* rhombohedral Br6CsLi2Sb (R-3, rhombohedral): r2SCAN+D3(BJ) calculated smallest direct gap 3.300 eV
* rhombohedral Cd4SSe4Sn (R3m, rhombohedral), constrained to the Pb4SnSSe4 lattice: hybrid DFT (HSE06) calculated smallest direct gap 1.102 eV
* cubic ordered Zn0.75Cd0.25 (Pm-3m, cubic): DFT (PBEsol) volume 16.0 Å³/atom
* trigonal S2SeTe3Zn6 (P3m1, trigonal): M06-2X calculated smallest direct gap 3.833 eV